DFT results

| Compound | Symmetry | Case | Theory | Remark | Result |
|---|---|---|---|---|---|
| TaFeB (10-10) | P-62m, #189 | 5.1 Å thick | GGA-PBEsol | - | D(E) averaged from about 0.2 eV below to about 0.2 eV above EF 0.787 states/eV per atom; spin polarisation near the Fermi level -16.22 %; largest atomic spin magnetic moment 1.301 μB |
| Pt3Cu (11-20) | R-3m, #166 | 6.8 Å thick | optPBE-vdW | doubtful: it includes the strain energy of another functional's geometry | specific surface energy 2.0 J m⁻² |
| Al3PAsSb | C222, #21 | neutral P on the As site (PAs), 72-site supercell, all Δμ = 0 relative to the elemental phases | PBEsol+D3 | doubtful: it includes the strain energy of another functional's geometry | energy of formation -0.1 eV |
| θ-TaN | P-6m2 | K substituting for Ta, 1 in 18 | optB88-vdW | - | D(E) averaged from about 0.4 eV below to about 0.4 eV above EF 0.269 states/eV per atom |
| Ca4SmB3O10 | Cm | neutral O vacancy (site 6 of 6), 36-atom cell | GGA-PBEsol | - | average nearest-neighbor outward relaxation at the defect site -0.137 Å; maximum host-atom displacement 0.355 Å |
| Na₂LiScCl₆ | R3 | neutral antisite scandium on the sodium sublattice (site 2 of 2), 40-atom supercell, referenced to the pure elements | r2SCAN+D3(BJ)-ATM | doubtful: it includes the strain energy of another functional's geometry | energy of formation 1.2 eV |
| Sc2Co3Si | P63/mmc | (10-10) surface, 8.6 Å film | GGA-PBEsol | - | avg. NN distance rNN 2.438 Å; vertical distance between the film's topmost and bottommost nuclei 7.226 Å; shortest interatomic distance 2.310 Å |
| Sc4Co3Zn | P4/mmm, #123 | Cd substitutional on Zn (CdZn), 1 out of 4 | r2SCAN+rVV10 | doubtful: it includes the strain energy of another functional's geometry | substitution energy E_sub 0.2 eV |
| W3GeSi5 | - | thin film exposing the (110) face, roughly 9 angstroms thick | WC | - | vacuum work function 4.5 eV |
| TiMnIrSn | F-43m, #216 | - | LDA | doubtful: the gap is so narrow that the bands may be crossed or inverted | calculated VBM–CBM gap 0.1 eV |
| Na5HCl4 | C2/m | - | GGA-PBEsol | - | effective mass of electrons 0.67 m_0 |
| YCo2P2 | P4/nmm, #129 | Zn substitutional on Co (ZnCo) (4-fold site), 1 out of 16 | HSE | doubtful: it includes the strain energy of another functional's geometry | substitution energy E_sub -0.2 eV |
| Y2BiSbO6 | R3, #146 | - | HSE12s | - | calculated VBM–CBM gap 4.5 eV |
| Ca2SnBi4 | I4/mmm, #139 | - | r2SCAN+D3(BJ)+SOC | - | D(E) averaged from about 0.4 eV below to about 0.4 eV above EF 0.468 states/eV per atom |
| HfCrFeAl | F-43m, #216 | Ni substitutional on Fe (NiFe), 1 out of 8 | HSE | doubtful | calculated largest energy gap near the Fermi level 0.624 eV; calculated occupied-unoccupied gap 0.624 eV; net spin magnetization integrated over the cell 26 μB; largest atomic spin magnetic moment 3.701 μB |
| LaAu10Ag2 | P-1, #2 | Ni substitutional on Au (NiAu) (site 5 of 6), 1 out of 20 | MACE-MPA-0 (machine-learned potential) | - | substitution energy E_sub 0.8 eV |
| CoNi2InSb | P-6m2, #187 | neutral Sb vacancy (VSb), 30-site supercell, all Δμ = 0 relative to the elemental phases | r²SCAN | doubtful: the cells may be in different spin or electronic states, so their differences needn't come from the stated change | energy of formation 0.7 eV |
| Cr3Si-type Mo3Si | - | - | WC | - | D(E) averaged from about 0.4 eV below to about 0.4 eV above EF 0.458 states/eV per atom |
| PtNi3O6 | R3, #146 | - | r2SCAN+rVV10 | - | largest atomic spin magnetic moment 1.607 μB |
| Ag2HgGeS3Se | Cm | (010) surface, 4.0 Å film | GGA-PBEsol | - | calculated VBM–CBM gap 1.8 eV |
| zinc blende AlSb | - | B substitutional on Al (BAl), 1 out of 27 | PET-OMat-S (machine-learned potential) | - | substitution energy E_sub 1.9 eV |
| GaBP2 | P-4m2 | - | HSE | - | calculated largest energy gap near the Fermi level 1.193 eV; calculated occupied-unoccupied gap 1.193 eV |
| Rb2NiS2 | Immm, #71 | - | GGA-PBEsol | - | V/N 24 A^3/atom |
| NbSn2S6 | R-3 | - | rVV10 | - | D(E) averaged from about 0.4 eV below to about 0.4 eV above EF 0.322 states/eV per atom |
| AlVO4 | C2/m, #12 | Sn substitutional on vanadium (Sn_V), 1 out of 6 | WC | - | net spin magnetization integrated over the cell 1 μB; largest atomic spin magnetic moment 0.603 μB |
| B3Si | Imma, #74 | Mn substitutional on Si (MnSi) (site 1 of 2), 1 out of 16 | GGA-PBEsol | - | net spin magnetization integrated over the cell 3 μB; largest atomic spin magnetic moment 2.745 μB |
| IrRh4In5 | P4/mmm | - | r²SCAN | - | V/N 17 A^3/atom |
| Al5P2As3 (100) | C2, #5 | 4.4 Å thick | HISS+SOC | - | E_vac − E_CBM 4.6 eV |
| CaPt4Si2 | P42/mnm, #136 | Na substitutional on Ca (NaCa), 1 out of 4 | HSE12 | - | D(E) averaged from about 0.4 eV below to about 0.4 eV above EF 0.267 states/eV per atom |
| Sc2FeCo3 | R-3m | - | BEEF-vdW | - | D(E) averaged from about 0.4 eV below to about 0.4 eV above EF 0.977 states/eV per atom; spin polarisation near the Fermi level -40.08 %; largest atomic spin magnetic moment 2.248 μB |
| LaRhAgGa2 (100) | P4/nmm, #129 | 6.5 Å thick | PET-OMAD-S (machine-learned potential) | - | specific surface energy 1.1 J m⁻² |
| WIr2Co | Amm2, #38 | neutral W on the Ir site (WIr) (site 3 of 3), 32-atom simulation cell | r²SCAN | - | D(E) averaged from about 0.4 eV below to about 0.4 eV above EF 0.530 states/eV per atom; spin polarisation near the Fermi level 4.12 %; largest atomic spin magnetic moment 1.528 μB |